Calculations on an O atom (neighbours Ga at 1.84 Å (which has 4 O), Zn at 1.93 Å (4 O), Zn at 2.05 Å (4 O); 2.95 Å from the defect) at an O vacancy (charge 0; the missing O was bonded to 1 Ga and 3 Zn; nearest metals Zn at 1.7 Å, Zn at 1.8 Å, Ga at 1.8 Å, Zn at 2.6 Å and In at 3.4 Å) in a-InGaZnO4 with r²SCAN ΔSCF (remark: not checked against measurements; a learned potential made the glass) yield an oxygen 1s core-level binding energy minus its mean value in the film without defects of -0.22 eV.